formula, space group, system, functional, remark, energy of substitution [eV]
SrNiAl2, Cmcm, "Tl(Al), site fraction 1/16", MACE-MPA-0 (machine-learned potential), -, 0.75
C11b Cr2Al, -, "Cu(Cr), site fraction 1/18", DFT (LDA), doubtful: it includes the strain energy of another functional's geometry, 0.46
Al5NAs3Sb, Cm, "Si(As) (site 1 of 3), site fraction 1/18", hybrid DFT (HSE06), doubtful: it includes the strain energy of another functional's geometry, 2.02
dititanium carbide, I41/amd, "Mg(Ti), site fraction 1/16", DFT-PBEsol, -, 2.10
epsilon-Fe5Al8, -, "Co(Al) (11-fold site), site fraction 1/16", hybrid DFT (HSE06), doubtful: it includes the strain energy of another functional's geometry, -0.72
US2O9, P-1, "P substituting for O (site 1 of 9), 1 in 18", hybrid DFT (HSE06), doubtful: it includes the strain energy of another functional's geometry, 5.29
NbMo2Si6, C222, "Hf(Mo), site fraction 1/8", GAM, doubtful: it includes the strain energy of another functional's geometry, 1.07
Ba2RuInO6, Fm-3m, "P(O), site fraction 1/18", hybrid DFT (HSE06), not the ground state, 5.97